## a-InGaZnO₄ model prepared by cooling at 270 K/ps, O atom (bonded to 3 In; 3.49 Å from the defect) at interstitial H (charge -1; as a hydroxyl; nearest metals Ga at 2.3 Å, Ga at 2.8 Å, In at 3.3 Å, In at 3.3 Å and In at 3.6 Å)
HSE06 on r²SCAN geometries results
remark: such values missed their lab check; a learned potential made the glass; metals trap two of the electrons, and in HSE06 such forms are almost never as stable as charge +1
¹⁷O quadrupole coupling constant (C_Q): 5.28 MHz